PBEsol predicts that C2 Ta2 W1 (space group I4/mmm, no. 139) has a density of 15.54 g/cm³, an energy above competing phases of 121 meV/atom and a states at Fermi level of 0.30 per eV per atom.
r2SCAN predicts that BaPd6TiS8 (space group Pm-3) has a density of 6.03 g/cm³, a cohesive energy of 4.28 eV/atom and a states at Fermi level of 0.52 per eV per atom.
r2SCAN gives Cu4 Mn3 Si1 (space group P-6m2, no. 187) a density of 7.37 g/cm³, an energy above competing phases of 136 meV/atom, a cohesive energy of 3.77 eV/atom and a states at Fermi level of 0.54 per eV per atom.
PBEsol predicts that Al1 C1 Hf1 (space group Pmma, no. 51) has a density of 8.90 g/cm³ and a states at Fermi level of 0.29 per eV per atom.
r2SCAN predicts that Cu2 Rh1 Sc1 (space group P4mm, no. 99) has a density of 8.00 g/cm³, an energy above competing phases of 131 meV/atom, a cohesive energy of 4.72 eV/atom and a states at Fermi level of 0.43 per eV per atom.
r2SCAN+U gives In3 Mo1 O6 (space group P1, no. 1) a density of 6.78 g/cm³ and an energy above competing phases of 101 meV/atom.
PBEsol predicts that Ge2 La2 Pt1 (space group I41md, no. 109) has a density of 8.58 g/cm³ and a states at Fermi level of 0.81 per eV per atom.
r2SCAN+rVV10 gives ordered InAs0.2P0.8 (space group P-4m2, no. 115) a density of 4.94 g/cm³, an energy above competing phases of 2 meV/atom and a cohesive energy of 3.40 eV/atom.
r2SCAN+rVV10 gives Al1 Cr1 Ge1 Se5 (space group C2/m, no. 12) a density of 4.62 g/cm³, an energy above competing phases of 48 meV/atom and a cohesive energy of 3.78 eV/atom.
r2SCAN gives O5 Pt3 Rh1 (space group Pmm2, no. 25) a density of 11.31 g/cm³, an energy above competing phases of 78 meV/atom, a cohesive energy of 4.65 eV/atom and a states at Fermi level of 0.53 per eV per atom.
r2SCAN gives Au1 Ga1 S4 Sr2 (space group C2/c, no. 15) (no spin) a density of 4.71 g/cm³ and a cohesive energy of 4.21 eV/atom.
r2SCAN predicts that Ba1 Cu4 O5 (space group C2/m, no. 12) has a density of 5.82 g/cm³, an energy above competing phases of 84 meV/atom and a cohesive energy of 4.31 eV/atom.